amorphous Al2O3 on amorphous InGaZn4O7, Zn atom (bonded to 3 O at 1.86 to 1.95 Å; 3.1 Å from the defect's centre; 1.6 Å into the amorphous InGaZn4O7 from the interface) at an O vacancy with 2 N in place of 2 O beside it (charge +3; spin moment 1 μB; 1.3 Å into the amorphous Al2O3 from the interface) in a stack
functional: PBEsol ΔSCF on HSE06 geometries
remark: atoms' shifts narrowly missed their lab check; one small model of the interface; includes a wider rearrangement of the stack; atoms move off their sites
initial-state part of the Zn 2p shift (relative to the same atom without the defect): 1.15 eV
final-state (screening) part of the Zn 2p shift (relative to the same atom without the defect): -0.25 eV

diamond cubic Si (space group Fd-3m), Al on Si's site next to Zn on Si's site, charge -1, atom: Zn with 3 Si at 2.32 to 2.33 Å and 1 Al at 2.75 Å, part of the defect
functional: r2SCAN ΔSCF
remark: such values missed their lab check, which had only other elements; one k-point can split like atoms by about 0.3 eV
initial-state part of the Zn 2p shift (relative to Zn on Si's site at charge -2): 0.90 eV